Calculated properties

| Crystal | Symmetry | Theory | Static dielectric constant | expt. |
|---|---|---|---|---|
| MgTe2O5 | Pbcn | DFT-PBEsol | 16.2 | static permittivity = 10.5 (ceramic, at 5.3 GHz) |
| NaCl-type KI | - | DFT-PBEsol | 5.5 | static permittivity = 4.94 (cubic, at 2 MHz) |
| monoclinic BaTi5O11 | P2_1/c | r2SCAN+D4 | 46.9 | static permittivity = 42 (monoclinic, ceramic, microwave frequency) |
| GaP | - | DFT-PBEsol | 12.6 | static permittivity = 11.1 (cubic) |
| LaPO4 | P21/c | r2SCAN+rVV10 | 11.7 | static permittivity = 11.1 (ceramic, at microwave frequency) |
| beta-Bi2Mo2O9 | - | RPBE | 38.8 | static permittivity = 38 (ceramic, at microwave frequency) |
| fluorite-type SrCl2 | Fm-3m | DFT-PBEsol | 7.8 | static permittivity = 9.19 (298 K) |
| scheelite-type NaIO4 | - | DFT-HSE06 | 8.5 | static permittivity = 6.3 (scheelite structure, polycrystal, 298 K) |